Calculated properties

crystal  case  theory  remark  ⟨ICOHP⟩ of intact Hf–O back bonds, before modification, surface Hf sites taking up 1 added Cl [eV]  mean ICOHP of the intact Hf–O back bonds after modification, for surface Hf bonded to 1 added Cl [eV]
amorphous HfO$_{2}$ with a starting OH coverage of 6.7 nm⁻² and an adsorbed HCl loading of 6.7 nm⁻²  periodic surface cell, 1.20 nm² in area  r²SCAN+rVV10  a rebuilt layer, which a real surface needn't reach; from a provisional projection; one patch of a glass that a learned potential made  -4.79  -4.68